Calculated properties

Compound; Space group; System; Theory; Remark; Result
monoclinic ZrO2; P21/c; F on O's site next to Nb on Zr's site, charge 0, spin 1, on the O site with 3 Zr at a mean 2.09 Å, about C1 symmetry, nucleus: O with 3 Zr at 2.14 to 2.27 Å and 1 Nb at 2.28 Å, 2.28 Å from the atom with the most spin; PBEsol on HSE06 geometries; -; "¹⁷O hyperfine coupling (A_xx + A_yy + A_zz)/3 0.92 MHz; A_dip(¹⁷O) (A∥ = A_iso + 2A_dip) 1.36 MHz; C_Q(¹⁷O) -0.70 MHz; net spin within the atom's Voronoi cell 0.046 electrons"
wurtzite GaN with 12.5% Mg and 4.17% W on the cation sublattice; -; unstressed single-domain crystal, disorder represented by a single Ga40Mg6W2N48 quasirandom cell; DFT-HSE06; not checked against measurements; "C11 323 GPa; C12 125 GPa; C13 95 GPa; C33 323 GPa; C44 89 GPa"
diamond-cubic Ge; Fd-3m; Sr on Ge's site, charge -2, Sr relaxed off the site, like an interstitial beside a vacancy, no free-carrier scattering, 1e20 defects/cm³; HSE06 (partly with r2SCAN force constants) + T-matrix and Boltzmann transport; "the same calculation in r2SCAN missed its lab check on dopants that give free carriers; from a small supercell, whose images affect the defect strongly; rough, as an atom is too loosely held to be harmonic"; "κ_ph at 300 K for a 20 nm phonon-boundary scattering length 5.46 W/mK; κ_ph at 300 K for a 100 nm phonon-boundary scattering length 8.83 W/mK; κ_ph at 300 K for a 1000 nm phonon-boundary scattering length 12.2 W/mK"
hydroxylated hexagonal La2O3(0001) surface at a coverage of 10.0 OH nm⁻²; -; F atom (bonded to 3 La of the surface) of reacted ClF3 (split into ClF2 (on La) and F (on La)), adsorbed at an areal density of 0.83/nm²; r2SCAN ΔSCF on r2SCAN+rVV10 geometries; "not checked against measurements; one of several forms of this termination; the surface is metastable, as it has a lower form; other products may be lower"; F 1s initial-state CLS relative to the F bonded to Cl in the free ClF3 molecule, mean of 3 such atoms -4.29 eV
aqueous cleavage of the Ge-Ge bond of Ge(GeH3)(OH)2-GeH3 (a cluster model of germanium) by two HF; -; associative reaction path, 1 M etchant as a preformed complex, 3 added explicit waters; ωB97M-V/C-PCM//B3LYP-D4; this method missed its lab check; "ΔG_RC relative to isolated reactants (T = 25 °C) 16.8 kJ/mol; Gibbs free energy of the product complex relative to the separated reactants at 25 °C 5.2 kJ/mol"
NbC; Fm-3m; (111) surface, 15.5 Å slab, with a stepped cut in a cell of 6.34 × 6.34 Å at 60°, on one of the slab's two faces, for the Nb atom 1.83 Å below the outermost atom; DFT-r2SCAN; "r2SCAN probably overstates the clean faces' magnetism; may depend on the slab's thickness"; "QTAIM atomic charge 1.51 e; nearest Nb–C separation 2.073 Å"
Si(NH2)2(OH)-NHSiH3 + H2O reaction in aqueous solution (Si–N cleavage, silicon nitride cluster model); -; no additional explicit waters, 1 M etchant, associative pathway; ωB97M-V/SMD//B3LYP-D4; "this method missed its lab check; probably overstates the barrier, as another protonated group would leave first; ωB97M-V's Si-N barriers are far below those from measured etch rates"; "gas-phase electronic component of the free-energy barrier at 25 °C 136.3 kJ/mol; continuum solvation contribution to ΔG‡ at 25 °C -21.1 kJ/mol; vibrational zero-point term in the activation Gibbs energy at T = 25 °C -12.6 kJ/mol; thermal enthalpy term ΔH‡_therm of the Gibbs energy of activation at 25 °C -0.1 kJ/mol; activation entropy term −TΔS‡ at 25 °C -1.7 kJ/mol"
bare RuO2(110) surface; -; ordered monolayer of the alcohol C8H18O (R-OH → RO* + H*, R = octyl, H* on a surface anion), Γ = 5.1 molecules nm⁻², 2/cell; rev-vdW-DF2; "not checked against measurements; r2SCAN+rVV10's magnetism here may be an artefact; protons moved, so the layer isn't quite the equation's product; without spin, though the layer may be magnetic"; "monolayer formation energy per molecule from the uncoated substrate and the vapor (negative values favorable) -2.01 eV; area-normalized reaction energy with respect to the uncoated substrate and the vapor (negative values favorable) -10.2 eV/nm²"
SnH2(CH3)2 + AlH3 → SnH3(CH3) + AlH2(CH3) (gas-phase ligand exchange); -; -; transition-state theory with Eckart tunneling on ωB97M-V//ωB97X-D3(BJ); not checked against measurements; "log10(k_∞/k_coll) at 100 °C -9.9; log10(k_∞/k_coll) at 200 °C -8.7; log10(k_∞/k_coll) at 300 °C -8.0; log10(k_∞/k_coll) at 400 °C -7.5"
an extra Ba atom in porous organosilicate glass (SiCOH) with two methyl groups to three Si; -; mean over cells' lowest sites; DFT-r2SCAN; "not checked against measurements; the glass is a bond-switching model"; (+2/0) CTL above the VBM 3.80 eV
β-Si3N4(0001) with respective NH2 and NH surface densities of 6.0 and 6.0 nm⁻²; -; reaction NH2* + H2O2 → OOH* + NH3 (surface group's replacement), periodic cell with a 1.50 nm² cross section; HSE06-D3(BJ)//r2SCAN+rVV10; -; "calculated thin-slab band gap including surface states before the reaction 4.14 eV; E_HOMO (slab, vs. vacuum, before reaction) -4.86 eV; lowest unoccupied eigenvalue of the slab prior to the step (E_vac = 0) -0.72 eV; calculated thin-slab E_g including surface states after reaction and desorption of any gaseous byproduct 4.08 eV; E_HOMO − E_vac of the slab after the reaction step with any gaseous product removed -4.90 eV; lowest unoccupied orbital energy of the slab on the vacuum scale after the step, once any gaseous product has left -0.82 eV"
gallium nitride; -; complex formed by a boron-for-gallium substitution and the fluorine interstitial, charge 0, C1 but nearly Cs symmetry, local vibrational mode: the 2nd highest of 7; DFT-r2SCAN; -; "harmonic vibrational wavenumber 818 cm-1; harmonic LVM frequency for ¹⁰B instead of ¹¹B at the defect B site 821 cm-1"